Relaxed structures from a DFT study of an ordered monolayer of the sulfonic acid C18H38O3S (R-SO3H → RSO3* + H*, R = octadecyl, H* on a surface anion) on bare tetragonal SrTiO3(001), SrO-ended

They can include metastable forms, forms that only their symmetry keeps from distorting, and reference structures, such as a clean host or a free molecule. Many lattices were held, and may come from another functional. Learned potentials proposed many of the starting structures, and made any amorphous part.

A slab (54 C, 114 H, 37 O, 3 S, 12 Sr and 8 Ti atoms), relaxed in rev-vdW-DF2 with the first 20 atoms held:
228
Lattice="5.5023 0 0 0 11.0046 0 0 0 54" pbc="T T F"
O 5.495 0.001 1
O 2.754 2.752 1
O 5.495 5.503 1
O 2.754 8.255 1
Sr 2.751 0.003 1.193
Sr 5.499 2.754 1.193
Sr 2.751 5.505 1.193
Sr 5.499 8.256 1.193
Ti 5.501 0.002 2.918
Ti 2.749 2.753 2.918
Ti 5.501 5.505 2.918
Ti 2.749 8.256 2.918
O 4.061 1.313 2.957
O 1.31 1.441 2.95
O 4.188 4.064 2.958
O 1.437 4.192 2.951
O 4.061 6.816 2.957
O 1.31 6.943 2.95
O 4.188 9.567 2.958
O 1.437 9.694 2.951
O 0.024 5.548 4.877
O 0.064 0.029 5.018
Sr 2.736 0.008 5.007
O 2.738 2.614 4.95
Sr 5.465 2.786 4.973
Sr 2.738 5.527 4.975
Sr 0.007 8.244 5.009
O 2.709 8.278 4.964
O 1.245 3.96 6.781
O 3.997 4.217 6.777
Ti 5.481 0.007 6.94
Ti 2.725 2.806 6.859
Ti 5.5 5.538 6.937
O 1.566 6.739 6.948
O 4.275 7.038 6.878
Ti 2.754 8.246 6.874
O 3.993 9.767 6.877
O 4.265 1.479 7.049
O 1.274 9.473 7.064
O 1.509 1.233 7.154
O 5.483 5.417 8.717
Sr 5.481 2.907 8.934
O 2.815 3.104 8.892
Sr 2.744 10.911 8.923
O 3.004 8.147 9.018
O 5.379 10.704 9.023
Sr 2.781 5.563 9.104
Sr 0.027 8.086 9.228
H 2.517 2.573 9.673
H 5.36 0.19 9.875
H 2.645 8.426 9.899
O 4.487 1.525 10.847
O 2.089 1.515 10.919
O 1.771 9.552 10.869
O 4.332 6.077 11.048
O 1.252 6.411 11.02
O 0.407 4.129 11.105
S 0.134 5.522 11.473
S 3.315 1.952 11.674
O 5.257 8.697 11.887
O 3.292 3.364 12.002
S 1.006 9.431 12.168
H 2.102 7.443 12.812
O 0.787 10.693 12.845
H 3.665 0.006 12.908
H 3.135 8.87 12.899
C 3.407 1.037 13.196
C 2.143 8.478 13.182
C 0.048 5.549 13.259
H 4.604 5.016 13.459
H 5.425 6.609 13.533
H 2.386 1.043 13.606
H 1.304 3.832 13.572
H 5.418 1.67 13.671
H 2.171 5.358 13.655
C 1.225 4.867 13.945
C 4.438 1.602 14.169
H 4.143 2.619 14.479
C 1.929 8.605 14.685
H 0.975 8.136 14.993
H 1.858 9.673 14.959
H 4.69 10.644 15.02
H 3.171 6.889 15.145
H 4.041 8.423 15.075
C 4.528 0.671 15.383
C 3.1 7.956 15.427
C 1.077 4.867 15.47
H 0.131 4.36 15.747
H 1.112 0.978 15.842
H 2.3 3.122 15.826
H 3.195 4.646 15.844
H 0.986 5.906 15.843
H 3.554 0.668 15.915
C 2.247 4.173 16.169
C 0.138 1.019 16.369
H 0.02 2.06 16.723
C 3.023 8.072 16.948
H 2.994 9.141 17.238
H 0.257 10.032 17.2
H 4.233 6.321 17.326
H 2.073 7.628 17.308
H 5.145 7.832 17.274
C 0.165 0.069 17.567
C 4.2 7.383 17.637
C 2.169 4.204 17.695
H 2.264 0.281 18.045
H 3.415 2.465 18.017
H 1.229 3.719 18.026
H 4.296 3.997 18.025
H 2.106 5.253 18.043
H 4.692 0.119 18.093
C 3.358 3.515 18.365
C 1.287 0.35 18.564
H 1.206 1.394 18.924
C 4.163 7.459 19.162
H 1.354 9.36 19.4
H 5.333 5.671 19.496
H 3.209 7.03 19.528
H 0.782 7.157 19.452
H 4.164 8.521 19.479
C 5.332 6.729 19.821
C 1.283 10.404 19.762
C 3.305 3.538 19.893
H 4.552 1.795 20.196
H 2.369 3.054 20.234
H 5.436 3.327 20.206
H 3.249 4.587 20.245
H 3.384 10.591 20.234
H 0.308 10.48 20.284
C 4.499 2.844 20.549
C 2.41 10.672 20.757
H 2.343 0.713 21.115
C 5.312 6.792 21.347
H 1.929 6.464 21.623
H 2.467 8.68 21.601
H 0.961 4.988 21.675
H 4.355 6.372 21.719
H 5.327 7.851 21.671
C 0.974 6.046 21.998
C 2.405 9.726 21.958
C 4.453 2.861 22.077
H 0.194 1.116 22.379
H 3.517 2.376 22.419
H 1.081 2.646 22.385
H 4.397 3.908 22.433
H 4.511 9.909 22.411
H 1.435 9.811 22.487
C 0.145 2.165 22.73
C 3.542 9.993 22.943
H 3.481 0.035 23.299
C 0.961 6.114 23.524
H 3.081 5.787 23.8
H 0.979 7.175 23.843
H 3.611 8.003 23.789
H 2.113 4.311 23.857
H 0.005 5.699 23.901
C 3.546 9.049 24.145
C 2.125 5.371 24.176
C 0.1 2.185 24.258
H 1.346 0.442 24.566
H 4.667 1.701 24.602
H 2.231 1.975 24.57
H 0.044 3.234 24.611
H 0.15 9.242 24.594
H 2.577 9.131 24.678
C 1.294 1.492 24.914
C 4.685 9.322 25.128
H 4.618 10.368 25.484
C 2.112 5.444 25.702
H 3.261 3.642 26.044
H 4.231 5.115 25.979
H 2.129 6.506 26.018
H 4.77 7.331 25.973
H 1.155 5.03 26.08
C 4.694 8.377 26.329
C 1.243 1.518 26.442
C 3.275 4.703 26.358
H 0.307 1.033 26.783
H 3.373 1.313 26.769
H 1.182 2.567 26.789
H 1.294 8.594 26.786
H 2.492 10.784 26.769
H 3.722 8.45 26.859
C 2.435 0.831 27.109
C 0.324 8.66 27.316
H 0.244 9.704 27.676
C 3.263 4.785 27.884
H 4.408 2.981 28.229
H 5.381 4.451 28.153
H 3.284 5.849 28.193
H 0.436 6.668 28.153
H 2.306 4.376 28.264
C 4.427 4.043 28.54
C 0.338 7.71 28.513
C 2.371 0.871 28.636
H 1.436 0.381 28.973
H 4.499 0.693 28.988
H 2.296 1.924 28.971
H 4.862 7.763 29.032
H 2.432 7.959 29
H 3.635 10.154 29.001
C 3.562 0.206 29.325
C 1.453 8.005 29.517
H 1.351 9.045 29.883
C 4.428 4.129 30.066
H 1.048 3.81 30.304
H 1.598 6.012 30.332
H 0.086 2.336 30.395
H 4.445 5.192 30.374
H 3.48 3.713 30.461
C 0.104 3.396 30.707
C 1.466 7.044 30.706
C 3.484 0.262 30.852
H 3.383 1.317 31.172
H 0.477 7.066 31.201
H 4.803 9.575 31.246
H 2.559 10.759 31.184
H 0.122 0.148 31.264
H 3.553 7.348 31.261
C 4.693 10.632 31.54
C 2.554 7.364 31.729
C 0.117 3.487 32.231
H 2.409 8.367 32.164
H 0.177 4.537 32.563
H 2.563 6.635 32.555
H 4.603 10.667 32.637
H 0.975 2.947 32.664
H 4.7 3.055 32.662

A slab (54 C, 114 H, 37 O, 3 S, 12 Sr and 8 Ti atoms), relaxed in rev-vdW-DF2 with the first 20 atoms held:
228
Lattice="5.5023 0 0 0 11.0046 0 0 0 54" pbc="T T F"
O 5.495 0.001 1
O 2.754 2.752 1
O 5.495 5.503 1
O 2.754 8.255 1
Sr 2.751 0.003 1.193
Sr 5.499 2.754 1.193
Sr 2.751 5.505 1.193
Sr 5.499 8.256 1.193
Ti 5.501 0.002 2.918
Ti 2.749 2.753 2.918
Ti 5.501 5.505 2.918
Ti 2.749 8.256 2.918
O 4.061 1.313 2.957
O 1.31 1.441 2.95
O 4.188 4.064 2.958
O 1.437 4.192 2.951
O 4.061 6.816 2.957
O 1.31 6.943 2.95
O 4.188 9.567 2.958
O 1.437 9.694 2.951
O 2.719 2.597 4.948
O 0 5.573 4.875
O 0.047 0.061 5.019
Sr 0.002 2.781 4.979
Sr 2.746 5.526 4.975
Sr 5.491 8.213 5.006
O 2.727 8.277 4.963
Sr 2.76 10.995 5.01
O 1.453 4.194 6.726
O 4.2 4.005 6.771
Ti 2.711 2.794 6.854
Ti 5.465 5.51 6.935
O 3.982 6.78 6.912
Ti 2.728 8.252 6.873
O 4.263 9.513 6.904
Ti 5.479 10.996 6.934
O 1.271 7.028 6.953
O 1.541 9.766 6.991
O 4.038 1.265 7.055
O 1.29 1.468 7.209
O 0.045 5.396 8.713
O 2.834 3.149 8.871
Sr 2.749 10.956 8.932
Sr 5.409 2.886 8.969
O 2.925 8.186 9.025
O 5.358 10.679 9.022
Sr 2.691 5.593 9.062
Sr 5.457 8.077 9.223
H 2.448 2.634 9.618
H 5.466 0.128 9.884
H 2.573 8.465 9.908
O 4.286 1.49 10.816
O 1.893 1.579 10.856
O 1.695 9.598 10.9
O 4.274 6.11 10.976
O 1.198 6.389 11.044
O 0.286 4.125 11.127
S 0.046 5.531 11.461
S 3.126 1.981 11.627
O 3.148 3.396 11.937
O 5.174 8.682 11.855
S 0.897 9.442 12.173
H 2.001 7.465 12.83
H 3.415 0.047 12.893
H 3.022 8.899 12.942
O 0.624 10.69 12.859
C 3.182 1.089 13.164
C 5.405 5.577 13.243
C 2.027 8.498 13.206
H 4.449 5.056 13.423
H 5.286 6.641 13.508
H 2.162 1.126 13.572
H 5.207 1.686 13.631
H 1.134 3.85 13.588
H 2.014 5.369 13.682
C 1.058 4.886 13.957
C 4.227 1.64 14.131
H 3.952 2.664 14.436
C 1.784 8.615 14.706
H 0.826 8.139 14.991
H 1.703 9.681 14.985
H 4.458 10.682 14.986
H 3.89 8.436 15.134
H 3.022 6.899 15.178
C 4.3 0.711 15.347
C 0.887 4.891 15.478
C 2.944 7.965 15.466
H 5.437 4.391 15.744
H 0.882 1.007 15.82
H 2.098 3.139 15.846
H 0.8 5.931 15.849
H 3.323 0.716 15.873
H 2.999 4.659 15.879
C 2.045 4.19 16.191
C 5.407 1.051 16.341
H 5.291 2.092 16.699
C 2.842 8.07 16.986
H 0.009 10.06 17.163
H 1.889 7.62 17.329
H 4.961 7.837 17.338
H 2.805 9.137 17.282
H 4.054 6.322 17.367
C 5.421 0.095 17.534
C 1.95 4.215 17.716
C 4.013 7.381 17.686
H 2.014 0.294 18.029
H 3.185 2.469 18.041
H 1.005 3.733 18.036
H 4.443 0.147 18.054
H 4.073 3.998 18.065
H 1.889 5.264 18.067
C 3.13 3.518 18.394
C 1.034 0.367 18.541
H 0.956 1.41 18.905
C 3.959 7.445 19.211
H 1.079 9.373 19.369
H 5.135 5.658 19.537
H 0.577 7.15 19.521
H 3.952 8.503 19.538
H 3.003 7.007 19.564
C 1.016 10.416 19.734
C 3.065 3.533 19.921
C 5.125 6.712 19.875
H 4.303 1.784 20.22
H 5.193 3.312 20.244
H 3.117 10.584 20.213
H 2.125 3.05 20.253
H 3.01 4.58 20.278
H 0.04 10.499 20.254
C 4.253 2.83 20.579
C 2.142 10.671 20.734
H 2.083 0.71 21.096
C 5.089 6.755 21.401
H 2.175 8.673 21.565
H 0.748 4.955 21.712
H 1.706 6.438 21.692
H 5.094 7.81 21.74
H 4.132 6.324 21.758
C 2.124 9.718 21.928
C 4.201 2.837 22.107
C 0.75 6.009 22.052
H 5.437 1.085 22.394
H 3.261 2.355 22.443
H 0.827 2.612 22.421
H 4.23 9.873 22.389
H 4.149 3.883 22.47
H 1.153 9.811 22.456
C 5.39 2.13 22.757
C 3.26 9.967 22.918
H 3.211 0.008 23.278
C 0.723 6.052 23.578
H 3.297 7.972 23.756
H 1.883 4.251 23.89
H 5.269 5.624 23.94
H 2.843 5.732 23.866
H 0.732 7.107 23.915
C 3.247 9.018 24.115
C 1.887 5.305 24.227
C 5.339 2.133 24.285
H 1.074 0.382 24.575
H 4.4 1.649 24.62
H 1.966 1.91 24.601
H 5.285 3.178 24.649
H 2.279 9.113 24.647
H 5.355 9.18 24.566
C 1.026 1.427 24.936
C 4.388 9.271 25.1
H 4.336 10.316 25.46
C 1.86 5.353 25.754
H 4.438 7.276 25.936
H 3.979 5.032 26.042
H 3.017 3.552 26.075
H 0.903 4.926 26.116
H 1.868 6.409 26.087
C 4.382 8.321 26.297
C 3.023 4.608 26.406
C 0.971 1.435 26.464
H 0.987 8.497 26.746
H 0.032 0.95 26.797
H 3.099 1.219 26.794
H 0.914 2.481 26.824
H 3.414 8.409 26.829
H 2.212 10.692 26.771
C 2.159 0.735 27.125
C 0.02 8.58 27.28
H 5.463 9.624 27.643
C 2.998 4.664 27.933
H 0.091 6.583 28.108
H 5.115 4.332 28.205
H 4.145 2.859 28.262
H 2.04 4.244 28.299
H 3.011 5.723 28.259
C 0.02 7.626 28.474
C 4.161 3.918 28.584
C 2.092 0.754 28.653
H 2.122 7.829 28.941
H 1.156 0.261 28.982
H 4.219 0.568 29.003
H 2.019 1.803 29.001
H 4.549 7.7 28.999
H 3.353 10.031 28.995
C 3.282 0.079 29.333
C 1.149 7.893 29.468
H 1.072 8.932 29.84
C 4.158 3.988 30.11
H 0.776 3.656 30.337
H 1.26 5.894 30.272
H 5.307 2.188 30.432
H 4.177 5.048 30.429
H 3.208 3.571 30.5
C 5.335 3.247 30.744
C 1.154 6.926 30.652
C 3.206 0.115 30.861
H 3.105 1.165 31.195
H 0.172 6.966 31.16
H 3.253 7.19 31.178
H 4.527 9.423 31.229
H 2.282 10.607 31.189
H 5.347 11.001 31.264
C 4.416 10.476 31.537
C 2.263 7.218 31.662
H 2.141 8.22 32.107
C 5.357 3.338 32.269
H 2.271 6.482 32.482
H 5.431 4.388 32.6
H 4.331 10.497 32.635
H 0.709 2.789 32.696
H 4.435 2.917 32.704

A slab (54 C, 114 H, 37 O, 3 S, 12 Sr and 8 Ti atoms), relaxed in rev-vdW-DF2 with the first 20 atoms held:
228
Lattice="5.5023 0 0 0 11.0046 0 0 0 54" pbc="T T F"
O 5.495 0.001 1
O 2.754 2.752 1
O 5.495 5.503 1
O 2.754 8.255 1
Sr 2.751 0.003 1.193
Sr 5.499 2.754 1.193
Sr 2.751 5.505 1.193
Sr 5.499 8.256 1.193
Ti 5.501 0.002 2.918
Ti 2.749 2.753 2.918
Ti 5.501 5.505 2.918
Ti 2.749 8.256 2.918
O 4.061 1.313 2.957
O 1.31 1.441 2.95
O 4.188 4.064 2.958
O 1.437 4.192 2.951
O 4.061 6.816 2.957
O 1.31 6.943 2.95
O 4.188 9.567 2.958
O 1.437 9.694 2.951
O 5.493 5.483 4.9
O 2.715 8.278 4.949
O 0.011 0.016 4.983
Sr 2.753 0.011 4.974
O 2.768 2.689 4.965
Sr 5.475 2.788 4.975
Sr 2.776 5.538 4.99
Sr 0.022 8.249 4.983
O 1.17 3.905 6.847
O 4.298 7.054 6.837
Ti 0.031 0.035 6.909
Ti 2.73 2.824 6.87
O 3.904 4.251 6.949
Ti 2.792 8.296 6.876
O 3.95 9.807 6.882
O 1.547 1.151 6.965
Ti 0.056 5.562 6.961
O 1.582 6.701 6.951
O 1.212 9.418 7.004
O 4.299 1.535 7.074
O 5.437 5.455 8.753
Sr 2.875 0.145 8.937
O 2.449 2.704 8.94
O 2.995 8.13 8.918
Sr 5.482 2.973 9.035
Sr 0.057 8.176 9.049
O 5.399 10.784 8.964
Sr 2.896 5.596 9.144
H 2.815 3.029 9.801
H 2.791 8.487 9.824
H 0.161 0.13 9.854
O 1.498 6.843 10.812
O 4.084 1.421 11.044
O 3.654 3.776 11.033
O 2.713 9.591 11.03
O 4.617 6.463 11.148
O 1.228 0.48 11.158
O 0.779 4.566 11.185
S 0.473 5.978 11.464
O 0.352 9.255 11.655
S 1.515 10.144 11.72
S 3.693 2.562 11.913
H 0.436 2.782 12.631
O 2.475 2.385 12.684
C 4.964 2.798 13.134
C 0.658 6.231 13.228
H 3.989 9.51 13.342
H 2.808 6.047 13.368
H 0.627 7.327 13.351
C 1.99 10.323 13.439
H 2.341 0.357 13.535
H 4.777 3.809 13.531
H 1.931 4.517 13.5
H 2.751 8.289 13.609
H 5.241 5.818 13.676
H 5.007 0.75 13.819
C 1.907 5.576 13.807
C 3.05 9.315 13.887
H 1.052 10.211 14.007
C 4.883 1.761 14.249
H 3.884 1.79 14.72
H 1.447 2.04 14.809
C 0.458 2.033 15.299
C 1.932 5.666 15.336
C 3.252 9.414 15.402
H 5.341 8.839 15.504
H 2.986 3.803 15.635
H 4.042 5.221 15.577
H 4.217 7.484 15.64
H 0.312 3.052 15.708
H 0.969 5.29 15.736
H 1.998 6.722 15.66
H 3.453 10.467 15.678
H 2.305 9.146 15.913
H 0.561 0.003 16.049
C 3.069 4.856 15.964
C 4.374 8.533 15.953
C 0.462 1.031 16.449
H 2.555 1.295 16.9
H 4.99 1.058 16.977
C 1.59 1.291 17.444
C 3.085 4.914 17.493
C 4.469 8.608 17.479
H 5.181 4.422 17.724
H 1.063 8.097 17.671
H 4.098 3.028 17.808
H 3.176 5.967 17.822
H 5.477 6.711 17.775
H 4.599 9.664 17.785
H 1.477 2.307 17.87
H 2.108 4.563 17.88
H 3.5 8.286 17.913
C 4.204 4.084 18.123
C 0.09 7.767 18.086
H 1.775 10.26 18.146
C 1.656 0.269 18.575
H 3.751 0.554 19.019
H 0.69 0.259 19.118
C 2.786 0.538 19.564
C 0.137 7.847 19.612
C 4.235 4.156 19.65
H 2.234 7.358 19.828
H 0.831 3.671 19.865
H 1.158 5.963 19.932
H 0.246 8.906 19.92
H 2.663 1.55 19.995
H 5.257 2.273 19.968
H 4.332 5.213 19.967
H 4.667 7.511 20.024
H 3.262 3.812 20.052
C 1.261 7.022 20.238
C 5.361 3.332 20.276
H 3.003 9.507 20.26
C 2.862 10.517 20.691
H 1.89 10.488 21.224
H 4.948 10.828 21.161
C 3.976 10.802 21.693
C 5.407 3.413 21.802
C 1.302 7.109 21.764
H 2.007 2.936 22.005
H 3.399 6.627 21.98
H 3.835 0.81 22.119
H 0.936 1.534 22.114
H 0.004 4.471 22.112
H 2.327 5.23 22.094
H 1.405 8.169 22.068
H 4.439 3.068 22.216
H 0.329 6.77 22.175
C 1.039 2.593 22.421
C 2.428 6.291 22.394
H 4.197 8.77 22.4
C 4.049 9.781 22.826
H 0.63 10.101 23.306
H 3.074 9.751 23.354
C 5.157 10.075 23.834
C 1.09 2.676 23.947
C 2.472 6.387 23.919
H 3.194 2.206 24.148
H 4.572 5.913 24.132
H 2.572 7.448 24.217
H 5.011 0.084 24.254
H 2.127 0.801 24.268
H 1.186 3.736 24.254
H 3.505 4.512 24.254
H 1.501 6.046 24.334
H 0.123 2.331 24.364
C 3.603 5.575 24.55
C 2.227 1.863 24.567
H 5.38 8.047 24.553
C 5.229 9.06 24.973
H 4.253 9.031 25.498
H 1.807 9.39 25.455
C 0.832 9.363 25.982
C 2.277 1.96 26.092
C 3.648 5.678 26.074
H 4.381 1.495 26.305
H 0.247 5.211 26.283
H 3.315 0.09 26.437
H 2.37 3.022 26.389
H 4.687 3.808 26.419
H 3.745 6.741 26.367
H 0.681 10.379 26.395
H 1.31 1.617 26.511
H 2.68 5.336 26.492
C 3.413 1.155 26.724
C 4.783 4.873 26.707
H 1.062 7.341 26.718
C 0.907 8.357 27.129
H 2.988 8.69 27.61
H 5.434 8.329 27.654
C 2.012 8.675 28.134
C 3.455 1.27 28.248
C 4.833 4.987 28.23
H 1.434 4.529 28.437
H 0.054 0.8 28.477
H 3.55 2.336 28.532
H 4.928 6.053 28.516
H 1.862 9.7 28.526
H 0.378 3.123 28.581
H 4.486 10.406 28.616
H 2.485 0.935 28.664
H 3.867 4.646 28.653
C 4.585 0.468 28.895
C 0.47 4.189 28.865
H 2.247 6.67 28.917
C 2.083 7.694 29.303
H 1.105 7.672 29.823
H 4.156 8.042 29.789
C 3.18 8.04 30.31
C 4.626 0.593 30.419
C 0.526 4.308 30.388
H 2.647 3.85 30.606
H 1.23 0.082 30.668
H 4.739 1.658 30.693
H 0.618 5.374 30.667
H 3.024 9.073 30.67
H 3.652 0.277 30.836
H 1.586 2.438 30.773
H 5.068 3.965 30.816
H 0.126 9.704 30.832
C 1.676 3.512 31.004
C 0.244 10.777 31.055
H 3.432 6.051 31.171
C 3.237 7.084 31.5
H 1.708 3.621 32.1
H 2.282 7.084 32.052
H 4.034 7.365 32.208
H 0.265 10.893 32.151

A slab (18 C, 38 H, 17 O, 1 S, 6 Sr and 4 Ti atoms), relaxed in rev-vdW-DF2 with the first 10 atoms held:
84
Lattice="5.5023 0 0 0 5.5023 0 0 0 54" pbc="T T F"
O 5.495 0.001 1
O 2.754 2.752 1
Sr 2.751 0.003 1.193
Sr 5.499 2.754 1.193
Ti 5.501 0.002 2.918
Ti 2.749 2.753 2.918
O 4.061 1.313 2.957
O 1.31 1.441 2.95
O 4.188 4.064 2.957
O 1.437 4.192 2.951
O 5.496 5.448 4.931
Sr 0.002 2.751 4.973
O 2.735 2.833 4.963
Sr 2.759 5.483 4.978
O 1.563 1.223 6.843
Ti 2.711 2.706 6.838
O 4.26 1.56 6.855
Ti 5.455 5.491 7.015
O 1.229 3.938 7.064
O 3.944 4.261 7.074
O 0.06 0.233 8.793
Sr 5.397 2.703 8.91
Sr 2.636 5.415 8.978
O 2.813 2.443 9.12
H 2.571 2.808 9.997
O 1.092 3.981 10.83
O 4.218 4.559 10.91
S 0.046 4.797 11.531
O 0.435 0.696 11.668
H 4.409 2.307 12.494
H 3.333 3.539 13.18
C 5.42 4.087 13.191
C 4.312 3.043 13.309
H 0.911 3.656 13.396
H 3.186 0.621 13.945
H 5.26 4.939 13.871
C 4.364 2.301 14.645
H 5.329 1.762 14.717
C 3.214 1.307 14.815
H 2.25 1.853 14.789
H 2.138 4.311 15.444
H 4.353 3.023 15.486
C 3.308 0.502 16.112
H 4.274 5.459 16.135
H 1.2 0.046 16.29
C 2.167 5.006 16.306
H 1.088 2.519 16.933
H 3.338 1.198 16.974
H 3.24 3.654 17.61
C 2.276 4.201 17.601
C 1.132 3.206 17.8
H 0.168 3.754 17.8
H 0.057 0.713 18.412
H 2.315 4.895 18.464
H 2.213 1.841 19.085
C 1.25 2.39 19.087
C 0.105 1.395 19.283
H 4.644 1.945 19.29
H 4.525 4.404 19.894
H 1.295 3.075 19.956
H 1.187 0.021 20.557
C 0.226 0.573 20.566
H 3.62 0.135 20.78
C 4.581 5.084 20.766
H 0.279 1.256 21.436
H 3.489 2.595 21.389
H 0.164 3.702 22.029
C 4.708 4.26 22.048
C 3.558 3.275 22.26
H 2.6 3.833 22.283
H 2.459 0.793 22.883
H 4.773 4.942 22.917
H 4.646 1.885 23.511
C 3.692 2.448 23.54
C 2.538 1.469 23.757
H 1.583 2.031 23.791
H 3.766 3.127 24.411
H 1.406 4.482 24.389
H 3.623 0.067 24.992
C 2.675 0.635 25.031
C 1.508 5.173 25.241
H 0.556 0.219 25.337
H 2.761 1.314 25.901
H 1.637 4.565 26.151

A slab (18 C, 38 H, 17 O, 1 S, 6 Sr and 4 Ti atoms), relaxed in rev-vdW-DF2 with the first 10 atoms held:
84
Lattice="5.5023 0 0 0 5.5023 0 0 0 54" pbc="T T F"
O 5.495 0.001 1
O 2.754 2.752 1
Sr 2.751 0.003 1.193
Sr 5.499 2.754 1.193
Ti 5.501 0.002 2.918
Ti 2.749 2.753 2.918
O 4.061 1.313 2.957
O 1.31 1.441 2.95
O 4.188 4.064 2.957
O 1.437 4.192 2.951
O 2.788 2.761 4.928
O 5.433 0.006 4.962
Sr 0.004 2.748 4.984
Sr 2.767 5.495 4.971
Ti 0.039 0.033 6.835
O 1.534 1.174 6.847
O 1.175 3.982 6.891
Ti 2.766 2.796 7.006
O 4.326 1.531 7.051
O 3.979 4.321 7.05
O 2.549 2.679 8.778
Sr 2.815 0.116 8.935
Sr 0.059 2.829 8.992
O 0.272 5.475 9.152
H 5.41 0.126 10.048
O 3.626 4.069 10.862
O 4.06 1.664 10.951
O 1.772 2.491 11.418
S 3.211 2.776 11.47
H 5.041 4.482 12.708
C 3.593 2.979 13.22
H 0.255 3.032 13.421
C 4.9 3.722 13.496
H 2.732 3.56 13.592
H 3.548 1.972 13.668
H 0.629 0.562 14.178
C 4.873 4.439 14.849
H 3.94 5.034 14.913
H 1.5 4.803 15.062
C 0.557 5.384 15.05
H 1.631 2.385 15.661
H 4.827 3.709 15.68
C 0.452 0.703 16.335
H 4.995 1.258 16.332
H 2.564 1.148 16.514
C 1.599 1.694 16.526
H 2.666 4.194 17.15
H 0.404 0.022 17.207
C 1.491 2.503 17.819
H 0.525 3.047 17.828
H 3.598 2.958 18.003
C 2.631 3.501 18.013
H 3.696 0.494 18.635
H 1.456 1.811 18.683
C 2.519 4.308 19.306
H 1.553 4.852 19.314
H 4.626 4.763 19.494
C 3.659 5.307 19.501
H 4.727 2.303 20.124
H 2.483 3.616 20.17
C 3.545 0.615 20.792
H 2.579 1.16 20.796
H 0.148 1.07 20.989
C 4.685 1.614 20.989
H 0.257 4.105 21.627
H 3.505 5.428 21.657
C 4.562 2.424 22.28
H 3.6 2.974 22.275
H 1.167 2.865 22.496
C 0.205 3.415 22.491
H 1.296 0.392 23.126
H 4.511 1.734 23.143
C 0.079 4.227 23.78
H 4.624 4.784 23.767
H 2.188 4.653 24.014
C 1.23 5.21 23.994
H 2.35 2.2 24.637
H 0.018 3.539 24.645
C 1.1 0.529 25.277
H 0.147 1.091 25.252
C 2.262 1.5 25.485
H 3.219 0.958 25.566
H 1.027 5.345 26.142
H 2.137 2.098 26.401

A slab (18 C, 38 H, 17 O, 1 S, 6 Sr and 4 Ti atoms), relaxed in rev-vdW-DF2 with the first 10 atoms held:
84
Lattice="5.5023 0 0 0 5.5023 0 0 0 54" pbc="T T F"
O 5.495 0.001 1
O 2.754 2.752 1
Sr 2.751 0.003 1.193
Sr 5.499 2.754 1.193
Ti 5.501 0.002 2.918
Ti 2.749 2.753 2.918
O 4.061 1.313 2.957
O 1.31 1.441 2.95
O 4.188 4.064 2.957
O 1.437 4.192 2.951
O 2.712 2.722 4.93
O 0.043 0.036 4.953
Sr 2.749 0.005 4.976
Sr 0 2.75 4.976
O 4.106 4.173 6.842
Ti 0.002 5.493 6.837
O 4.166 1.391 6.927
O 1.326 4.106 6.937
O 1.388 1.321 7.037
Ti 2.756 2.752 7.014
O 2.825 2.838 8.848
Sr 5.482 2.751 8.84
Sr 2.795 5.485 8.84
O 5.291 5.361 9.011
H 0.293 0.032 9.851
O 1.615 0.436 10.935
O 0.158 2.362 11.241
H 2.806 2.875 11.757
S 1.023 1.384 11.959
C 2.411 2.295 12.609
H 3.169 1.544 12.891
O 0.343 0.681 13.024
H 3.466 4.733 13.331
H 1.153 3.819 13.506
C 2.017 3.19 13.783
C 3.19 4.087 14.186
H 4.084 3.465 14.386
H 1.707 2.556 14.633
H 4.259 1.044 14.888
H 1.971 0.043 15.222
C 2.889 4.956 15.41
C 4.049 0.39 15.753
H 4.972 5.295 15.887
H 2.666 4.303 16.277
H 5.133 2.861 16.377
H 2.891 1.84 16.875
C 3.824 1.253 16.993
H 0.424 1.617 17.348
C 4.991 2.205 17.259
H 3.665 0.605 17.878
H 0.583 4.7 17.864
H 3.873 3.645 18.426
C 4.817 3.068 18.507
C 0.475 4.035 18.743
H 1.422 3.462 18.806
H 1.548 1.04 19.359
H 4.697 2.414 19.393
H 4.862 5.447 19.946
C 0.313 4.884 20.004
C 1.463 0.363 20.231
H 2.419 5.306 20.272
H 2.535 2.856 20.86
H 0.219 4.219 20.884
C 1.31 1.193 21.506
H 0.353 1.75 21.468
C 2.457 2.177 21.731
H 3.414 1.619 21.763
H 3.567 4.64 22.334
H 1.232 0.514 22.377
C 2.318 3.009 23.007
H 1.369 3.58 22.97
H 4.43 3.4 23.249
C 3.484 3.976 23.216
H 4.605 0.952 23.762
H 2.233 2.334 23.881
C 3.376 4.83 24.479
H 2.431 5.408 24.455
C 4.552 0.291 24.646
H 5.494 5.214 24.649
H 3.309 4.172 25.367
C 4.47 1.139 25.915
H 3.538 1.729 25.937
H 5.314 1.844 25.986
H 4.482 0.505 26.817
